{"formula": "C2 Li4 Lu1 O4 Sc3", "sg": "R-3m", "xc": "r²SCAN", "K_0 [GPa]": 132}
{"formula": "Zr2Nb4In", "sg": "I4/mmm", "xc": "r²SCAN+rVV10", "K_0 [GPa]": 134}
{"formula": "Be1 Ca1 Ge1", "sg": "I41md", "xc": "r²SCAN", "K_0 [GPa]": 65}
{"formula": "Cu3GaS4", "sg": "Pmn21", "xc": "r²SCAN", "K_0 [GPa]": 87}
{"formula": "Cu3 Ga2 Y1", "sg": "P6/mmm", "xc": "r²SCAN", "K_0 [GPa]": 113}
{"formula": "half-Heusler TaIrGe", "xc": "r²SCAN+rVV10", "K_0 [GPa]": 221}
{"formula": "B2 Ir2 Nb1", "sg": "C2/m", "xc": "r²SCAN", "K_0 [GPa]": 238}
{"formula": "Mn3 Te1", "sg": "Pmmn", "xc": "r²SCAN", "K_0 [GPa]": 23}
{"formula": "S1 Si1 Ti1", "sg": "P4/nmm", "xc": "r²SCAN", "K_0 [GPa]": 137}
{"formula": "Cs1 Mn1 P1", "sg": "P4/nmm", "xc": "r²SCAN+rVV10", "K_0 [GPa]": 25}
{"formula": "Co1 Se4 V2", "sg": "C2/m", "xc": "r²SCAN", "K_0 [GPa]": 71}
{"formula": "Ag3 Au2", "sg": "I4/mmm", "xc": "r²SCAN+rVV10", "K_0 [GPa]": 134}
{"formula": "As6 Be6 Mn2 Sn1", "sg": "P-31m", "xc": "r²SCAN", "K_0 [GPa]": 79}
{"formula": "B9 Os1 Re3 Ru2", "sg": "R3m", "xc": "r²SCAN", "K_0 [GPa]": 341}
{"formula": "iron distannide (FeSn2)", "sg": "I4/mcm", "xc": "r²SCAN", "K_0 [GPa]": 81}
{"formula": "Sc1 Te2 Zr2", "sg": "I4mm", "xc": "r²SCAN+rVV10", "K_0 [GPa]": 45}
{"formula": "ScAlO3", "sg": "Pbcn", "xc": "PBEsol", "K_0 [GPa]": 143, "lab value": "ScAlO3 (orthorhombic perovskite, Pnma): bulk modulus 218 GPa (298 K)"}
{"formula": "N5 Sc1 Ti4", "sg": "I4/mmm", "xc": "r²SCAN", "K_0 [GPa]": 274}
{"formula": "C2 N1 Ta3", "sg": "R-3m", "xc": "r²SCAN", "K_0 [GPa]": 342}
{"formula": "YOsSi3", "sg": "I4mm", "xc": "PBEsol", "K_0 [GPa]": 137}
{"formula": "Ag1 Cu3 O4", "sg": "P42/m", "xc": "r²SCAN+U", "K_0 [GPa]": 162}
{"formula": "Ru2 Si1 V1", "sg": "P4/mmm", "xc": "r²SCAN", "K_0 [GPa]": 273}
{"formula": "SiC", "sg": "Cmc21", "xc": "r²SCAN", "K_0 [GPa]": 223, "lab value": "SiC (phase not stated): bulk modulus 214 GPa (polycrystal, ultrasonic)"}
{"formula": "wurtzite AlSb", "sg": "P63mc", "xc": "r²SCAN", "K_0 [GPa]": 56, "lab value": "AlSb (4-coordinated, F-43m): bulk modulus 57.3 GPa"}